According to r2SCAN with the coupling to phonons, C49 HfGe2 has a Sommerfeld coefficient γ in r2SCAN of 2.50 mJ/(mol K²).
According to DFT (r2SCAN), Ca4SnGe (P21/m) has a theoretical least direct gap of 0.50 eV.
At the DFT (r2SCAN) level, Ru2O2F5 (P-1) shows a bulk modulus of 24 GPa.
According to rev-vdW-DF2, Ta2CTe2 (P63mc) has a density of 10.68 g/cm³, an energy above competing phases of 17 meV/atom and a states at Fermi level of 0.14 per eV per atom.
At the r2SCAN+U level, Bi2Mg8O11 (Aem2) shows a formation energy of -2.6 eV per atom.
At the DFT (r2SCAN) level, AlGaIr2 (P4/mmm) shows a formation energy of -0.7 eV per atom.
At the DFT (r2SCAN) level, the Mg3TeSe2 (01-12) surface (P-3m1) shows an ionization energy of 4.6 eV.
According to r2SCAN+rVV10, the In4Ga3O13As (0001) surface (R-3) has a semilocal ionisation energy of 9.49 eV and a semilocal electron affinity of 8.11 eV.
At the DD-r2SCANH level, MgB16N16 (P3m1) shows an excess of the least direct gap over the band gap by DD-r2SCANH of 1.72 eV.
According to DFT (r2SCAN), Ca3(AsO4)2 (R-3m) has a volume of 13 Å³ per atom.
According to DFT (r2SCAN), ScCsTe2 (C2/c) has a density of 4.02 g/cm³ and a cohesive energy of 3.71 eV/atom.
According to DFT (r2SCAN), Tl2GeO3 (P21/c) has a bulk modulus of 19 GPa.